1. Pt2BaSb2 (110) surface (C2/m, no. 12), 9.5 Å thin film: HSE06 hybrid DFT D(E) averaged from about 0.2 eV below to about 0.2 eV above EF 0.408 states/eV per atom
2. AlPt2MgBa (100) surface (I-4m2, no. 119), 6.4 Å thin film: MVS D(E) averaged from about 0.2 eV below to about 0.2 eV above EF 0.494 states/eV per atom
3. AgSr8 (100) surface (I4/mmm, no. 139), 13.7 Å thin film: r²SCAN+rVV10+SOC D(E) averaged from about 0.2 eV below to about 0.2 eV above EF 1.275 states/eV per atom
4. Ag3CaSr (Cmcm, no. 63): PBEsol+D3(BJ) D(E) averaged from about 0.2 eV below to about 0.2 eV above EF 0.473 states/eV per atom
5. PtNi2Cu5 (I4/mmm): DFT (PBEsol) D(E) averaged from about 0.2 eV below to about 0.2 eV above EF 0.771 states/eV per atom, shear modulus (VRH average) 67.52 GPa, E_Hill 182.0 GPa, C11 253.5 GPa, C12 163.6 GPa, C13 178.9 GPa
6. RhLaAsO (P4/nmm, no. 129): HSE06 hybrid DFT D(E) averaged from about 0.2 eV below to about 0.2 eV above EF 0.409 states/eV per atom
7. Ir6Ta7 (10-11) surface (R-3m, no. 166), 13.4 Å thin film: DFT (PBEsol) D(E) averaged from about 0.2 eV below to about 0.2 eV above EF 0.972 states/eV per atom
8. ScCuIn (P63/mmc): HISS D(E) averaged from about 0.2 eV below to about 0.2 eV above EF 0.453 states/eV per atom